DFT results

crystal & space group & theory & remark & mixing energy relative to Zr₂NiPtGe₂ and Hf₂NiPtGe₂ in the P-4m2 structure [meV/atom] \\
\hline
orthorhombic Hf₅ZrNi₃Pt₃Ge₆ & Pmm2 & LDA & doubtful: it includes the strain energy of another functional's geometry & -1.897 \\